Computed values

[PBEsol] Hf4MoGe3 (C2/c), Si_Ge (next to 2 Ge and 8 Hf), 1 out of 12: substitution energy E_sub = -0.39 eV
[PET-OMat-S (machine-learned potential)] VOF (P41212), (001) surface, 12.1 Å film: surface energy γ = 1.46 J m⁻²